When the ligand dissociation step on Ru(0001) (SiH2OC(CF3)(CHC(CF3)(O))* → hfac* + SiH2*) (hfac: hexafluoroacetylacetonate) is calculated with harmonic transition-state theory on RPBE//rev-vdW-DF2, the lg(k_fwd/s⁻¹) at 200 °C is 8.6, the lg(k_fwd/s⁻¹) at 300 °C is 9.4, the lg(k_fwd/s⁻¹) at 400 °C is 10.0 and the log₁₀(k_−1/s⁻¹), reverse step, per site with θ = 1 for each reacting adsorbate, T = 300 °C is 8.4.